Q: What does r2SCAN+U+rVV10 give for Co2(AsO4)F [I41/amd]?
A: The net spin moment is 0.0 μB/atom.

Q: What does r2SCAN meta-GGA give for Ag2CuO2 [Immm]?
A: The net spin moment is 0.0 μB/atom.

Task: estimate the DFT (PBE) result for Zn₂Eu₂S₃F₂ [I4̄m2, no. 119].
Answer: net spin moment 1.6 μB/atom

Q: What does r2SCAN+rVV10 give for Tl₂GeTe₂ [R3̄m, no. 166]?
A: The net spin moment is 0.0 μB/atom.

Task: estimate the DFT (PBE) result for lithium aluminum disulfide [Pna2₁, no. 33].
Answer: net spin moment 0.0 μB/atom

Q: What does r2SCAN+U give for FeMgRbF₆ [Imma, no. 74]?
A: The net spin moment is 0.0 μB/atom.

Q: What does r2SCAN+U give for Cr₂FeBa₅O₈ [Pmmm, no. 47]?
A: The net spin moment is 0.0 μB/atom.

Task: estimate the r2SCAN meta-GGA result for Fe₄SrRbAs₄ [P4/mmm, no. 123].
Answer: net spin moment 0.0 μB/atom

Task: estimate the r2SCAN+rVV10 result for BeCs₂SiO₄ [F4̄3m, no. 216].
Answer: net spin moment 0.0 μB/atom

Q: What does r2SCAN meta-GGA give for PtU₂ [Pnma, no. 62]?
A: The net spin moment is 0.0 μB/atom.

Task: estimate the r2SCAN meta-GGA result for Zn₃Ba₂As₂O₂ [I4/mmm, no. 139].
Answer: net spin moment 0.0 μB/atom

Q: What does r2SCAN+rVV10 give for NiHgAgCl₆ [Pc, no. 7]?
A: The net spin moment is 0.1 μB/atom.